Computed values

formula; space group; case; theory; remark; result
HgPb3S3Se; #47; -; HSEsol; -; computed band gap 0.00 eV
dicobalt boride; #140; under biaxial strain of +1.6% in the (001) plane; HSE06 hybrid DFT; without LO-TO splitting; top optical phonon 925 cm-1
La4Rh4PbSi3; I4mm; on the lattice of Y4Rh4PbSi3; r2SCAN+SOC; -; density of states within about 0.4 eV of the Fermi level 0.759 states/eV per atom
SrCaAuSb; #216; +0.75% [100] uniaxial strain; HSE06 hybrid DFT; -; "computed smallest direct gap 0.675 eV; energy relative to the unstrained cell 0.264 meV/atom; uniaxial stress, positive in tension 0.394 GPa"